BaLa9Al2N8 [P4mm, No. 99] | r2SCAN | density 6.23 g/cm³ | energy above competing phases 42 meV/atom | cohesive energy 5.41 eV/atom | states at Fermi level 0.35 per eV per atom
ReRuAlSi2 [Cmcm, No. 63] | r2SCAN | density 9.38 g/cm³ | energy above competing phases -28 meV/atom | cohesive energy 5.97 eV/atom
K3AuO2 [C2/c] | r2SCAN | density 4.19 g/cm³ | cohesive energy 3.08 eV/atom
KTa2Mo2Si8N16 [Cmcm, No. 63] | r2SCAN | density 4.84 g/cm³ | energy above competing phases -3 meV/atom | cohesive energy 6.08 eV/atom | states at Fermi level 0.12 per eV per atom
Lu2S3 [R-3c] | r2SCAN | density 6.26 g/cm³ | energy above competing phases 16 meV/atom | cohesive energy 5.81 eV/atom [experiment: density = 6.25 g/cm³ (corundum, X-ray density, X-ray diffraction)]
NiIrSi4 [P4/mmm, No. 123] | r2SCAN | density 7.11 g/cm³ | energy above competing phases 298 meV/atom | cohesive energy 5.25 eV/atom | states at Fermi level 0.19 per eV per atom
LiSn2O3(OH)3 [Pmn2_1, No. 31] | r²SCAN+rVV10 | density 5.28 g/cm³ | energy above competing phases 10 meV/atom | cohesive energy 4.36 eV/atom
Mg2GeSe3 [P-3m1, No. 164] | r2SCAN | density 4.65 g/cm³ | energy above competing phases 82 meV/atom | cohesive energy 3.47 eV/atom